compound	case	method	remark	average initial-state O 1s binding energy shift of the 12 atoms coordinated by 1 In, 1 Ga and 2 Zn relative to the overall O average [eV]	mean O 1s core-level binding-energy shift in the initial-state approximation for the 3 sites coordinated by 1 In and 2 Zn, referenced to the mean of all O sites [eV]
a-InGaZnO₄ model prepared by cooling at 270 K/ps	96 O atoms, defect-free quenched configuration #2	r2SCAN meta-GGA	not checked against measurements; a learned potential made the glass	0.27	-0.40